[MACE-MPA-0 (machine-learned potential)] CoNiSi2Bi2 (R3m): lowest Γ-point phonon frequency excluding acoustic modes (imaginary reported as negative) = 47.14 cm^-1